Σ7 (321)[-111] symmetric tilt grain boundary in fcc Au, loading along the GB normal at 0 K, no Poisson relaxation, 44-site bicrystal cell, narrowest dimension 5.1 Å, GB separation 12 Å, cutoff 450 eV, strain from clean bicrystal length L$_{0}$, σ > 0 in tension by DFT-PBEsol (remark: not fully relaxed) -> normal stress under 17.25% tensile strain 9.9 GPa, normal stress under 18% tensile strain 10.2 GPa